DFT results

r²SCAN gives orthorhombic Y2Mo3Ge4(101) (space group Pnma, no. 62) a work function of 3.4 eV.

r2SCAN+U gives rhombohedral GaAl3O6 (space group R3, no. 146) a bulk modulus of 251 GPa.

r²SCAN predicts that tetragonal Hf4Al5 (space group I4/mmm, no. 139) has a magnetic moment of 0.0 μB/atom.

r²SCAN predicts that AlB2-type niobium diboride (spin-orbit: if heavy) has a phonon-limited resistivity at 300 K along the best direction in r2SCAN, with any correction for spin-orbit coupling of 9.86 μΩ cm, a ratio of the highest to the lowest resistivity by direction in r2SCAN, with any correction for spin-orbit coupling of 1.01, a phonon-limited resistivity at 77 K by Ziman's formula in r2SCAN, with any correction for spin-orbit coupling of 0.95 μΩ cm, a rise of the phonon-limited resistivity with temperature at 300 K of 0.437 % per K, a Drude lifetime of the electrons at 300 K in r2SCAN, with any correction for spin-orbit coupling of 6.6 fs and a plasma energy in r2SCAN, with any correction for spin-orbit coupling of 8.66 eV.